Computed values

compound & symmetry & case & method & remark & result \\
\hline
triclinic Ge$_{4}$SeS$_{3}$ & P-1 & carbon-for-germanium substitution, ordered alloy, 2i site coordinated by 2 S and 1 Se, mean distance 2.47 Å & HSE06 hybrid DFT & - & (2+/1+) level relative to the valence band maximum 0.31 eV; (2+/1+) level's depth below the conduction band minimum 1.32 eV; (1+/0) level relative to the valence band maximum 0.77 eV; (1+/0) level's depth below the conduction band minimum 0.86 eV; (0/1−) level relative to the valence band maximum 1.05 eV; (0/1−) level's depth below the conduction band minimum 0.58 eV \\
rhombohedral GaInZnO$_{4}$ & R3m & manganese-for-gallium substitution, ordered structural model, 1×10²⁰ neutral defects per cm³, each with 4 unpaired electrons, at 300 K within the RTA & r2SCAN + T-matrix and Boltzmann transport & this method missed its lab check; leaves out scattering by the defect's spin or reorientation; the real, disordered material conducts heat much less well & phonon frequency at 50% thermal conductivity accumulation 1.8 THz; MFP below which phonons contribute 50% of the lattice thermal conductivity 160 nm \\
diamond cubic Si & Fd-3m & S on Si's site next to Se on Si's site, net spin 1 μB at charge +1 and 0 μB at charge 0 & r2SCAN + one-dimensional multiphonon theory with HSE06 coupling & depends on the cell's size; from an extrapolated curve; other routes probably dominate; such values missed their lab check badly, and real capture can be far faster & direct MPE electron capture cross section at 300 K (initial charge +1) 3.6e-15 cm² \\
Ge(100)-(2×1), with one OH and one H on each dimer, and every OH on the same side of the row & - & Hf atom (in C8H25HfN4; bonded to 4 N, and to 2 O of the surface) of reacted Hf(NMe2)4 (turned into C8H26HfN4O (with H2O from the slab, on Ge and O)), coverage 0.78 per nm² & HSE06 ΔSCF on r2SCAN+rVV10 geometries & not checked against measurements; other products may be lower; less sure for a transition metal in a compound & Hf 4f7/2 core-level binding energy shift relative to hafnium bonded to 4 nitrogen atoms in gas-phase tetrakis(dimethylamido)hafnium -0.23 eV \\
tetragonal SnO & - & fluorine-for-oxygen substitution complexed with hydrogen in an interstitial position, net charge +2 e & r2SCAN meta-GGA & - & atoms-in-molecules (AIM) charge of one oxygen atom 1.4 Å from the defect's center -1.31 e; atoms-in-molecules (AIM) charge of one tin atom 2.1 Å from the defect's center 1.31 e; atoms-in-molecules (AIM) charge of one tin atom 2.2 Å from the defect's center 1.32 e; atoms-in-molecules (AIM) charge of one oxygen atom 2.5 Å from the defect's center -1.31 e; atoms-in-molecules (AIM) charge of one tin atom 2.6 Å from the defect's center 1.33 e; atoms-in-molecules (AIM) charge of one oxygen atom 3.2 Å from the defect's center -1.31 e \\
R3m InGaZnO$_{4}$ with Zr substituted for 4% of the In atoms (4.9×10²⁰ cm⁻³) & - & crystalline, Ga and Zn in distinct layers, ordered neutral dopants, lattice constants fixed at pristine r2SCAN values, SOC neglected & r2SCAN meta-GGA & the same calculation in HSE06 missed its lab check & conductivity effective mass along c (pristine host, rigid-band model, same electron density) 0.355 mₑ; conductivity effective mass perpendicular to c (pristine host, rigid-band model, same electron density) 0.354 mₑ \\
hydroxylated α-cristobalite SiO$_{2}$(101) (single silanols, 4.9 OH/nm²) & - & reaction O-Ti(OEt)3* + H2O → O-Ti(OH)(OEt)2* + EtOH (co-reactant's ligand exchange; following O-H* + Ti(OEt)4 → O-Ti(OEt)3* + EtOH; the grafted Ti is bonded to one O of the surface), slab area 1.63 nm² per cell & r2SCAN+rVV10 & - & theoretical thin-slab E$_{g}$ including surface states prior to reaction 4.54 eV; theoretical thin-slab band gap including surface states at the transition state 4.43 eV; theoretical gap between the highest occupied and lowest unoccupied levels of the reacted thin slab (surface states included, any gaseous product removed) 5.02 eV \\
vitreous HfAl$_{2}$O$_{5}$ & - & reaction Hf-O + NH3 → Hf-NH2 + H-O of one molecule with one Hf-O bond, attack on Hf bonded to 6 O, cleaving one 1.96 Å bond to O that bridges 2 Hf at 139°, site chosen for low product energy & r2SCAN+rVV10 & barely checked against measurements; a learned potential made the glass; other bonds change too; probably about 0.2 eV too low, to judge by coupled cluster on molecules; the search is unsure in glasses with a metal; leaves out any barrier to the bond's final parting & TS energy (relative to the isolated molecule and bare glass) 1.86 eV \\
4H-SiC & P6$_{3}$mc & sulfur-for-carbon substitution complexed with hydrogen in an interstitial position, lowest formation energy configuration for each q & HSE06 hybrid DFT & not checked against measurements & V$_{rel}$ (q = +1, E$_{F}$ = VBM) 12.2 Å3; defect relaxation volume in charge state +1 at E$_{F}$ = E$_{CBM}$ 12.5 Å3; formation energy shift per percent of tensile biaxial (001) strain, q = +1, at E$_{F}$ = E$_{V}$ -344 meV/%; minimum ∂E$_{form}$/∂ε over orientations, uniaxial tension along [100] with lateral relaxation, charge state +1, Fermi level at E$_{v}$ -138 meV/%; max. dE_f/dε over orientations (uniaxial stress ∥ [100], tensile ε > 0, q = +1, E$_{F}$ = E$_{VBM}$) -132 meV/% \\
trigonal Ta$_{2}$C & P-3m1 & antimony-for-carbon substitution & r2SCAN meta-GGA & not checked against measurements & defect formation energy of dissolved Sb, carbon chemical potential from diamond, Sb from its bulk 9.15 eV \\
gaseous MoH2(O)Cl2 & - & - & ωB97X-D3(BJ) & - & dipole moment 0.70 D \\
pristine TiN (100) facet & - & Mo atom (bonded to O and 4 Cl, and to N of the surface) of intact adsorbed MoOCl4, adsorbate coverage of 0.86 per nm² & RPBE ΔSCF on r2SCAN+rVV10 geometries & not checked against measurements; partly dissociated, with a bond stretched by over 18%; may be in another magnetic state; less sure for a transition metal in a compound & E$_{B}$(Mo 3d5/2) + φ(adsorbate-free surface) − E$_{B}$(Mo 3d5/2 of gaseous MoOCl$_{4}$, site bonded to O and 4 Cl) -8.37 eV \\
otherwise clean α phase of the c(4×4) reconstruction of GaAs(001) & - & reaction C(CH3)3* → H* + CH2C(CH3)2(g) (β-hydride elimination; the group's β H atom goes to a surface Ga atom that is two bonds from its site) at the two atoms of one dimer (Ga-C(CH3)3 and bare As), the block's central dimer, A$_{cell}$ = 1.28 nm² & r2SCAN+rVV10 & not checked against measurements & barrier height 1.79 eV; reverse activation energy from the adsorbed products 1.16 eV \\
the gas-phase ligand exchange WH3Br2 + BH3 → WH4Br + BH2Br & - & - & ωB97X-D3(BJ) & - & length of the newly formed W–H bond in the first product 1.68 Å; Mayer's bond order for the new tungsten-hydrogen bond in the first-listed product 0.95; q$_{Hirshfeld}$(W) in product 1 0.39 e; newly formed B–Br bond distance in product 2 1.89 Å; second-product Mayer bond order for the newly created B–Br bond 1.34; Hirshfeld charge of the boron atom in the second product 0.15 e \\
the reaction CH2CHCH2* → CH2CCH2* + H* on Pt(111) & - & - & rev-vdW-DF2 & - & stretched C-H bond length in the TS geometry (bond breaking) 1.60 Å; abs(ν$_{imag}$) at the TS, rigid slab 799 cm⁻¹; net charge on the adsorbate at the saddle point (Bader partitioning) 0.08 e; zero-point energy contribution to the forward activation barrier -0.14 eV \\
initially bare Pd(100), after adsorbing 13.2 Cl per nm² & - & removal of one surface atom as Pd(g), 1.21 nm² cell & r2SCAN+rVV10 & not checked against measurements; a rebuilt layer, which a real surface needn't reach; an upper bound; its electronic state is in doubt; r2SCAN+rVV10's magnetism here may be an artefact & energy cost of removal at the easiest site found, with any ligands abstracted from the surface 4.50 eV \\
bare Au(111) surface & - & Si atom (in SiH3; bonded to 3 H, and to Au of the surface) of the adsorbed product of the step SiH4 → SiH3* + H*, adsorbate coverage of 0.86 per nm² & PBEsol ΔSCF on r2SCAN+rVV10 geometries & its lab check passed, but had no case like this; the real surface's full reconstruction is left out; the product may have lower forms & Si 2p3/2 BE (vs. E$_{F}$, one-point calibration to experiment) 99.26 eV \\
orthorhombic TiSi$_{2}$ & Fddd & freestanding 0.62 nm thick membrane with (010) surface orientation, made, a < b < c setting, 9 layers of atoms, top and bottom cleaved 0.72 Å beyond the next Ti layer to expose Si, top covered with an ordered array of 4.9 O adatoms per nm² & r2SCAN meta-GGA & - & electronic density of states D(E$_{F}$) per atom of the conducting material 0.348 states/(eV atom) \\
an intermediate of the gas-phase ligand exchange MoOF4 + Al(C2H5)3 → MoO(C2H5)F3 + Al(C2H5)2F & - & singlet, with both the old and the new bonds & r2SCAN-D4//ωB97X-D3(BJ) (ωB97X-V for some structures) & not checked against measurements & 298 K enthalpy referenced to the isolated reactants -76.5 kJ/mol \\
near-interfacial O_i defect in an a-SiO$_{2}$/a-InGaZnO$_{4}$ stack & - & 4.7 Å from interface 1 on the amorphous InGaZnO$_{4}$ side, bonds to 1 In, 1 O, 1 Zn in charge state +2 and to 1 Ga, 1 In, 1 Zn in charge state -2 & HSE06 hybrid DFT & one site in one model; its depth differs with its charge; this method missed its lab check & A$_{iso}$(17O) of the atom with the highest spin population, q = +1 -47.6 MHz \\
wurtzite AlN & P63mc & Pd on Al's site, charge 0, spin 3/2, about C3v symmetry, nucleus: Al with 4 N at 1.87 to 1.90 Å, 3.11 Å from the atom with the most spin, mean of 3 alike & HSE06 hybrid DFT & the isotropic part lacks core polarization & smallest-magnitude principal value of the ²⁷Al hyperfine tensor -0.20 MHz; aluminum-27 A-tensor principal value ranked second by magnitude -1.21 MHz; largest-magnitude principal value of the ²⁷Al hyperfine tensor -1.84 MHz \\
MgO & - & silver-for-magnesium substitution, charge 0, spin 1/2, about D4h symmetry, nucleus: Mg with 6 O at 2.09 to 2.13 Å, 2.99 Å from the atom with the most spin, mean of 8 alike & r2SCAN on HSE06 geometries & - & ²⁵Mg nuclear quadrupole coupling constant 1.74 MHz; Voronoi spin population of the atom -0.002 electrons \\
[Ga(C$_{6}$H$_{5}$N$_{3}$)$_{2}$(H$_{2}$O)$_{4}$]³⁺(aq) & - & octahedral, singlet, ligand bound by 2 ring N, protonated at ring N ×2; ligand, in any protonation state: benzotriazole & B3LYP-D4/C-PCM with 12 explicit outer waters & - & average distance between Ga and the coordinating ring N of the ligand 2.051 Å; d$_{avg}$(Ga–OH₂) 2.013 Å; total number of HBs donated to the outer solvating waters 9; hydrogen-bond number N$_{HB}$ (donor: outer waters, acceptor: solute) 1 \\
N diffusion along the Σ5 (310)[001] symmetric tilt grain boundary in fcc Cu & - & - & r2SCAN meta-GGA & this method missed its lab check & [001] diffusion activation energy, migration plus any defect formation 0.64 eV; [1-30] diffusion activation energy, migration plus any defect formation 1.03 eV; change in diffusion activation energy from bulk to boundary (direction of lowest activation energy) -0.44 eV; difference between grain-boundary and bulk activation energies plus segregation energy (lowest-barrier direction) -1.36 eV \\
beta-Si$_{3}$N$_{4}$ & - & carbon-for-silicon substitution complexed with a titanium-for-silicon substitution, total spin moment of 0 μB in the 0 charge state and 1 μB in the -1 charge state, with a metastable structure in the 0 charge state & HSE06 hybrid DFT & such values missed their lab check & PL band width W(0 K) for electron capture by the 0 state 0.58 eV; emission FWHM at 0 K for hole capture in charge state -1 0.57 eV \\
SiH$_{4}$(ads) → SiH$_{3}$(ads) + H(ads) on MoSi$_{2}$(112) (tetragonal, Si termination, I precoverage 6.5 nm⁻²) & - & cell cross-section 1.24 nm^2 & RPBE//rev-vdW-DF2 & the layer has a lower arrangement that the search missed; the surface itself rearranges; it binds differently on the clean surface & coverage-induced shift of the transition-state energy from its clean-surface value, both relative to the gas phase 1.27 eV \\
polar orthorhombic (Pca21) HfO2 with Al on 3.12% of the cation sites and H on 1.56% of the anion sites & - & stress-free, one quasi-random Hf31AlO63H cell, single domain, axis 1 the long one and 3 along the polarization as counted from fluorite & DFT (PBEsol) & not checked against measurements & piezoelectric stress coefficient e$_{33}$ -1.48 C m⁻²; piezoelectric stress coefficient e$_{31}$ -1.65 C m⁻²; piezoelectric stress coefficient e$_{32}$ -1.46 C m⁻²; piezoelectric stress coefficient e$_{15}$ -0.27 C m⁻²; piezoelectric stress coefficient e$_{24}$ 0.68 C m⁻² \\
cubic HfN & Fm-3m & freestanding 0.9 nm thick membrane with (100) surface orientation, made, 4-layer slab at 300 K, current in the [001] direction & PBEsol + non-self-consistent spin-orbit coupling on rescaled r2SCAN geometries & not checked against measurements & width-normalized ballistic conductance at ΔE$_{F}$ = -0.2 eV 9.49 G₀/nm; width-normalized ballistic conductance at ΔE$_{F}$ = -0.1 eV 10.3 G₀/nm; width-normalized ballistic conductance at ΔE$_{F}$ = +0.1 eV 11.5 G₀/nm; width-normalized ballistic conductance at ΔE$_{F}$ = +0.2 eV 12.5 G₀/nm \\
monoclinic ZrO$_{2}$ & P2$_{1}$/c & antimony-for-zirconium substitution, μ$_{tot}$(q = +1) = 0 μB, μ$_{tot}$(q = 0) = 1 μB & HSE06 + one-dimensional multiphonon theory & one charge is never the lowest (negative U); from an extrapolated curve; near or past the s-wave limit, so it only shows fast capture; such values missed their lab check badly, and real capture can be far faster & direct MPE electron capture cross section at 300 K (initial charge +1) 2.2e-13 cm²; direct MPE electron capture cross section at 150 K (initial charge +1) 3.9e-13 cm²; direct MPE electron capture cross section at 450 K (initial charge +1) 1.6e-13 cm²; C$_{n}$ (300 K, direct multiphonon capture, defect charge q = +1 before capture) 1.4e-06 cm³/s; activation energy of the electron capture cross-section near 300 K, charge state +1 -0.02 eV \\
bare monoclinic HfO2(-111) & - & C atom (bonded to 3 H and C; one of 2 alike) of intact adsorbed acetone, coverage 0.76 per nm² & r2SCAN ΔSCF on r2SCAN+rVV10 geometries & its lab check passed, but had no case like this; a bond of the surface opens & C 1s core ionization energy (relative to the vacuum level of the surface with no adsorbate, calibrated using one experimental peak) 289.52 eV \\
gaseous W(CO)5(thf)⁻ & - & doublet, in loosely held pieces, anion of: pentacarbonyl(tetrahydrofuran)tungsten & ωB97X-D3(BJ) & - & stockholder (Hirshfeld) charge on W -0.02 e; integrated spin density on the W atom (Hirshfeld partitioning) 0.30 \\
intermediate in the aqueous cleavage of the Si-O bond of Si(CH2OH)(OH)2-OSiH3 (a cluster model of a low-k film or a silane's monolayer) by OH⁻ & - & 3 further explicit waters, etchant at 1 mol/L, associative path; at this point: adduct & B3LYP-D4/C-PCM & - & Si(central)–O(leaving) bond length 1.774 Å \\